DFT results

compound  method  remark  result
MgTiO3(0001) contacted by Au(111)  r2SCAN+rVV10 with HSE06 band edges  this method failed a lab check: a barrier's change between two metals on one substrate  Φ_Bn 2.75 eV; Φ_Bp 2.52 eV
SrO2(001)/Sc2S3(001)  r2SCAN+rVV10  -  work of separation (WoS) 0.748 J m-2; minimum atom–atom distance between film and substrate 2.07 Å; interface dipole barrier -1.60 eV